| compound | system | method | remark | result |
|---|---|---|---|---|
| β-Si3N4 | defect pair of O in an interstitial position and an O-on-N substitution, charge -1, Cs symmetry, atom: the defect's O with the longer distance to its nearest Si, with 2 Si as neighbours | PBEsol at r²SCAN's lattice | the structure may be metastable in r2SCAN | highest local vibrational mode (LVM) frequency with only this atom allowed to move 853 cm-1 |
| monoclinic HfO2 | defect pair of an In-on-Hf substitution and a C-on-O substitution, charge +3, at a 3-fold site of O, C1 symmetry, atom: the defect's C, with 3 O, 1 In and 2 Hf as neighbours | r²SCAN | the structure may be metastable in r2SCAN | highest local vibrational mode (LVM) frequency with only this atom allowed to move 941 cm-1; single-atom vibrational frequency along the axis of intermediate stiffness with all other atoms frozen 830 cm-1; ν̃_E (softest axis, all other atoms fixed) 735 cm-1 |
| 4H-SiC | defect pair of a P-on-C substitution and a F-on-C substitution, 4H polytype, charge +1, C1 symmetry, atom: the defect's F, with 1 Si as neighbours | RPBE at r²SCAN's lattice | - | highest local vibrational mode (LVM) frequency with only this atom allowed to move 465 cm-1 |
| diamond cubic Si | defect pair of Cl in an interstitial position and a substitutional Se impurity, charge +1, Cs symmetry, atom: the defect's Cl, with 1 Si as neighbours | r²SCAN | - | highest local vibrational mode (LVM) frequency with only this atom allowed to move 436 cm-1; single-atom vibrational frequency along the axis of intermediate stiffness with all other atoms frozen 103 cm-1; ν̃_E (softest axis, all other atoms fixed) 63 cm-1 |